Computed values

Ir(100) with adsorbed SiHF
functional: rev-vdW-DF2
shortest bond from adsorbate Si to surface Ir: 2.38 Å
F-Si bond length within the adsorbate: 1.61 Å
Si-H bond length within the adsorbate: 1.49 Å